a (013)-oriented orthorhombic HfPtSi surface [Pnma, no. 62] was studied in DFT-PBEsol, where its vacuum work function equals 4.4 eV.
An isolated Sb solute atom in monoclinic Zr2V2C3 [C2/m, no. 12] was studied in DFT-r2SCAN, where its ΔH_sol(Sb on C site) equals 4.99 eV, its C-site substitutional solution enthalpy of Sb at solute saturation equals 5.98 eV and its misfit volume of substitutional antimony on the carbon sublattice equals 18.4 Å³.
The (201) surface of NbRuB [Pmma] was studied in DFT-r2SCAN, where its surface formation energy equals 3.0 J/m².
Within DFT-r2SCAN, hexagonal TbPdSn [P-62m, no. 189] (remark: 4f moments left out) is found to have a magnetic moment per atom of 0.0 μB per atom.